{"formula": "P-substituted NiAl(100) (Al-terminated, one Al → P, site depth 5.7 Å)", "xc": "rev-vdW-DF2", "remark": "run without spin, though it may be magnetic", "P z-coordinate relative to the top atoms of the clean slab (positive towards vacuum) [Å]": -5.75, "off-site relaxation distance of phosphorus [Å]": 0.02, "shortest P–Ni distance [Å]": 2.37, "shortest P–Al distance [Å]": 2.85, "QTAIM charge of P [e]": -0.44, "maximum host-atom displacement Δr_max [Å]": 0.13}
{"formula": "the reaction cyclo[C(CH2CH3)(SiCl)CHCHCHCH]* → cyclo[C(CH2CH3)(Si)CHCHCHCH]* + Cl* on Si-terminated IrSi(011) (axes b < a < c)", "xc": "r2SCAN+rVV10//rev-vdW-DF2", "remark": "the same calculation in rev-vdW-DF2 missed its lab check; the saddle has no imaginary mode on a rigid slab", "activation energy from the adsorbed reactant [eV]": 0.34}